Computed values

## TiMnO4 (space group P2_1/c), under biaxial strain of +1% in the (001) plane
r2SCAN meta-GGA results
unit cell dimension a: 5.416 Å
b-axis lattice constant: 4.554 Å
lattice parameter c: 5.325 Å
D_calc: 4.633 g/cm^3
avg. NN distance rNN: 1.896 Å
shortest bond length from Mn to its first coordination sphere: 1.881 Å

## AgI3 (space group R-3m)
optB88-vdW results
elastic constant C11: 26.38 GPa
elastic constant C12: 15.45 GPa
elastic constant C13: 25.06 GPa
elastic constant C33: 88.35 GPa
elastic constant C44: -2.98 GPa

## TiPtS4 (space group P2/m)
vdW-DF-C09 results
remark: doubtful
electron effective mass m*: 0.47 m_e

## Ru2AgNiAl4 (space group P4mm)
AM05 results
density of states within about 0.2 eV of the Fermi energy: 0.511 states/eV per atom

## Ag3BiSe4 (space group Amm2)
GGA-PBEsol results
volume: 25.3 A^3/atom

## Pb3Y2MoO9 (space group P-3m1)
HSE06 hybrid DFT results
D_calc: 7.665 g/cm^3
avg. NN distance rNN: 2.151 Å
unit cell dimension a: 6.044 Å
lattice parameter c: 7.118 Å
mean bond length between the Pb site and its 12 nearest neighbours: 2.991 Å

## K2LiGaF6 (space group Fm-3m), under 10 GPa
HSE06+BSE results
electron–hole binding energy of the lowest direct excitonic state: 2.154 eV
energy of the first bright exciton: 8.021 eV
refractive index at λ = 589 nm from the Bethe–Salpeter equation: 1.540

## NiAu4 (space group I4/mmm)
EAM (force field) results
remark: without LO-TO splitting
highest-frequency Γ mode without LO–TO splitting: 193 cm⁻¹

## Sc2PdCu (space group Fm-3m)
HISS results
density of states within about 0.2 eV of the Fermi energy: 0.536 states/eV per atom
⟨vF⟩: 6.969 10⁵ m/s
VRH shear modulus G: 39.29 GPa
modulus of elasticity (Hill average): 104.7 GPa
elastic constant C11: 155.2 GPa
elastic constant C12: 78.86 GPa

## LiMgPtBi (space group F-43m), cell parameters taken from LiMgPtSb
GGA-PBEsol results
density of states within about 0.2 eV of the Fermi energy: 0.172 states/eV per atom
⟨vF⟩: 6.558 10⁵ m/s
VRH shear modulus G: 29.80 GPa
modulus of elasticity (Hill average): 82.32 GPa
elastic constant C11: 133.4 GPa
elastic constant C12: 106.5 GPa

## Ca5Pb4Al (space group P4/mmm), under 1 GPa
r²SCAN+rVV10 results
volume: 27.8 A^3/atom

## RbNa2Au3BiSb (space group R3m)
GGA-PBEsol results
calculated band gap Eg: 0.00 eV

## Mn5In (space group Cmmm)
GGA-PBEsol results
density of states within about 0.2 eV of the Fermi energy: 0.990 states/eV per atom
spin polarisation in the vicinity of the Fermi level: 2.14 %
VRH shear modulus G: 96.61 GPa
modulus of elasticity (Hill average): 247.2 GPa
largest on-site spin moment: 3.084 μB
Poisson's ratio (Voigt–Reuss–Hill average): 0.279

## Pb5ZnS3Te3 (space group P3m1)
GGA-PBEsol results
heat of formation: -0.39 eV per atom

## VNO2F6 (space group Cmmm), under 2 GPa
HSE06+D3 results
calculated lowest direct bandgap: 5.103 eV

## Ba2MnWO6 (space group I4/mmm)
HSE06 hybrid DFT results
remark: not the ground state
volume: 13.8 A^3/atom